First-principles data

At the HSE06 ΔSCF on r2SCAN+rVV10 geometries level, a surface Hf atom (bonded to 6 O and H; 3.8 Å below the adsorbate-free surface's top heavy atom; one of 2 alike) beside intact adsorbed BH3 on amorphous HfO2 surface with OH at an areal density of 6.7 nm⁻² (at a coverage of 0.84/nm²) (remark: its lab check passed, but had no case like this; one small patch, and a learned potential made the glass; its calibration, in a metal, may not carry over; less sure for a transition metal in a compound) shows a core-level Hf 4f7/2 binding energy (from the vacuum level of the adsorbate-free surface, calibrated to one measured line) of 20.50 eV.